First-principles data

Crystal  Case  Method  Remark  Magnesium-25 quadrupole coupling constant eQV_zz/h [MHz]  η_EFG  Voronoi spin population of the atom [electrons]  Atomic s spin population ρs (PAW sphere) [electrons]  Atomic p spin population ρp (PAW sphere) [electrons]  d-projected spin magnetization within the atom's PAW sphere [electrons]
MgO  complex formed by a missing magnesium atom and a fluorine-for-oxygen substitution (VMg–FO), charge 0, spin 1/2, about C4v symmetry, nucleus: Mg with 6 O at 2.01 to 2.23 Å, 2.23 Å from the atom with the most spin  HSE  HSE06, which gave the structure, may spread the hole too far  6.01  0.00  0.008  -0.002  0.001  0.003